First-principles data

Compound	Symmetry	Functional	Unit cell dimension a [Å]	Unit cell dimension c [Å]	Mass density [g cm⁻³]	⟨dNN⟩ [Å]	Smallest interatomic separation [Å]
Zn4Sc5La	No. 123	r2SCAN	3.349	18.63	4.968	2.926	2.868